At the r²SCAN level, hexagonal EuGa2 [P6/mmm, no. 191] shows a calculated band gap Eg of 0.00 eV.